Computed values

reaction Cu(dmap)2* → Cu(CH3N(CH3)CH2C(CH3)O)(dmap)* + H* on Al-terminated θ-CuAl2(001) precovered with 5.5 CH3 per nm², 1.83 nm² cell, dmap: 1-dimethylamino-2-propoxide by rev-vdW-DF2 (remark: the surface itself rearranges; the layer rearranges into a higher form than its reference, and a lower one may exist) → breaking C-H bond distance at the TS 2.20 Å, magnitude of the imaginary vibrational wavenumber at the saddle point, slab kept rigid 300 cm⁻¹, transition-state net Bader charge of the adsorbate -2.80 e, ZPE correction to the forward barrier -0.23 eV
gaseous ZrCl3(NEt2), name: trichloro(diethylamido)zirconium by ωB97M-V//ωB97X-D3(BJ) → N 2p character of the orbital vacated on vertical ionization 61 %, C 2p character of the orbital vacated on vertical ionization 10 %, Zr 4d character of the orbital vacated on vertical ionization 10 %, H 1s character of the orbital vacated on vertical ionization 9 %, Cl 3p character of the orbital vacated on vertical ionization 7 %, rms radius of the orbital vacated by ionization without geometry relaxation 1.8 Å
GaAs (F-43m) with Ge on 3.7% of the As sites (8.1×10²⁰ cm⁻³), periodic array of neutral dopants, at the undoped r2SCAN lattice, no spin-orbit coupling by HSE06 on r2SCAN geometries (remark: not checked against measurements) → L-valley offset from the conduction band edge in the undoped material 0.405 eV, change from undoped to doped in the band-edge-referenced energy of the L conduction valley -0.016 eV
Te-I, interstitial sodium atom (Na(i)), chemical potentials referenced to the elemental phases by HSE06 (remark: an unsure finite-size correction; a lower state may be missing; not checked against measurements) → defect formation enthalpy with the Fermi energy at midgap -0.43 eV, ground-state defect charge for EF − EV = Eg/2 1 e, defect formation energy at the valence band maximum (q = +1) -0.79 eV
bare W(110), reaction [C4H12NSi]* + Mo(NtBu)2(NMe2)2 → NMe2* + [C4H12NSi]Mo(NtBu)2(NMe2)* (Mo(NtBu)2(NMe2)2 = bis(tert-butylimido)bis(dimethylamido)molybdenum) at a full inhibitor layer of bis(dimethylamino)dimethylsilane (bound by SiMe2(NMe2)2 → SiC4H12N* + C2H6N*; 1.3 per nm²), 1.48 nm² cell, gas at 10 Pa by transition-state theory on rev-vdW-DF2//r2SCAN+rVV10 (remark: not checked against measurements; a higher saddle may lie on the way; with estimated vibrations) → log10 k_fwd (k_fwd in s⁻¹, adsorbed reactant) at 250 °C -23.3
amorphous In-Ga-Zn-O (In:Ga:Zn = 2:1:2), O atom (bonded to 1 In and 2 Zn; to 1 In, 1 Ga and 2 Zn without the defect; 2.02 Å from the defect) at an O vacancy (charge +2; the missing O was bonded to 3 In and 1 Zn; nearest metals In at 2.1 Å, Zn at 2.1 Å, In at 2.3 Å, In at 2.7 Å and In at 3.3 Å) by HSE06 on r2SCAN geometries (remark: such values missed their lab check; a learned potential made the glass) → oxygen-17 quadrupolar coupling C_Q 5.95 MHz
gaseous AsHMe, name: hydrido(methyl)arsenic by ωB97M-V//ωB97X-D3(BJ) → As 4p character of the orbital vacated on vertical ionization 95 %, H 1s character of the orbital vacated on vertical ionization 4 %, rms radius of the orbital vacated by ionization without geometry relaxation 1.6 Å
the reaction Ti(NH2)Br2* + H* → Ti(NH2)Br* + HBr* on N/Ti-terminated TiN(100) by rev-vdW-DF2 (remark: the saddle is only one stage's, and another may be higher; freeing the products takes more than this barrier; DFT didn't follow the whole path; a reactant or product has no intact minimum) → breaking Ti-Br bond distance at the TS 2.45 Å, length of the forming Br-H bond in the transition state 1.79 Å, magnitude of the imaginary vibrational wavenumber at the saddle point, slab kept rigid 271 cm⁻¹, transition-state net Bader charge of the adsorbate -0.29 e, ZPE correction to the forward barrier -0.07 eV
wurtzite GaN, substitutional germanium on the nitrogen site (GeN), spin state with total moment 1 μB for defect charge +4 and 2 μB for defect charge +3, metastable form of the defect at charge +4 by r²SCAN (remark: it has rearranged away from the named sites; one charge is never the lowest (negative U); the same atoms are lower as another defect; the spin is unsure; one charge would lose its carrier to a band) → mass-weighted lattice relaxation ΔQ between the +4 and +3 charge states 6.91 amu^½ Å, largest shift in atomic position between the relaxed +4 and +3 charge states 0.69 Å
gas-phase dissociative ionization e⁻ + ReO(OMe) → ReO⁺ + OCH3 + 2 e⁻ by B2GP-PLYP-D3(BJ)//ωB97X-D3(BJ) (remark: not checked against measurements; a ground state's spin is unsure) → 0 K thermochemical threshold energy 13.54 eV
amorphous SiO2 with 4.1 OH per nm², reaction [C2H5O]* + MoO2Cl2 → Cl* + [C2H5O]MoO2Cl at a full inhibitor layer of ethanol (bound by EtOH + OH* → C2H5O* + H2O; 3.4 per nm²), less one molecule per cell,, 1.45 nm² cell by r2SCAN+rVV10 (remark: one patch of a glass that a learned potential made; the slab has a lower form) → reacting Mo-O distance at the transition state 2.15 Å, reacting Cl-Si distance at the transition state 2.59 Å, reacting Mo-Cl distance at the transition state 2.56 Å, reacting O-Si distance at the transition state 1.76 Å
β-Si3N4(0001) with 6.0 NH2 and 6.0 NH per nm², surface N atom (bonded to H and Si, and to Si of the adsorbate; donating an H bond to N; level with the adsorbate-free surface's top heavy atom) beside the adsorbed product of the step N-SiH2(NEt2)* + H → N-SiH2(NEtCHMe)* + H2 (earlier: SiH2(NEt2)2 binds at N-H and loses NEt2 as HNEt2), coverage 0.67 per nm² by r2SCAN on r2SCAN+rVV10 geometries (remark: the product may have lower forms) → Bader atomic charge q(N) in the electronic ground state -2.02 e, net Bader charge of the core-ionized nitrogen atom, core-hole charge included -1.60 e